Simulation summary

r2SCAN+rVV10//rev-vdW-DF2 gives the reaction Ir(MeCp)(chd)* → Ir(cyclo[CH2CHCHCHCHCH])(MeCp)* + H* on Ir(211) precovered with 1.6 (MeCp) per nm² (1.82 nm² cell, chd: 1,3-cyclohexadiene) (remark: the same calculation in rev-vdW-DF2 missed its lab check on clean surfaces' barriers; the clean surface's value is doubtful; it binds differently on the clean surface) a difference in gas-referenced transition-state energy between the covered and clean surfaces (covered − clean) of 1.56 eV.